{"formula": "OH-terminated α-cristobalite SiO2(101) with 4.9 OH nm⁻² as single silanols", "case": "reaction O-Sn(tBu)(NMe2)2* + H2O → O-Sn(tBu)(NMe2)(OH)* + HNMe2 (co-reactant's ligand exchange; following O-H* + Sn(tBu)(NMe2)3 → O-Sn(tBu)(NMe2)2* + HNMe2; the grafted Sn is bonded to one O of the surface), 1.63 nm² surface cell", "xc": "transition-state theory on RPBE//r2SCAN+rVV10", "remark": "r2SCAN+rVV10 missed its lab check on barriers", "log10 of the rate constant (s⁻¹) for reaction from the adsorbed state at 300 °C": 8.7, "log10 of the rate constant (s⁻¹) for reaction from the adsorbed state at 400 °C": 9.1}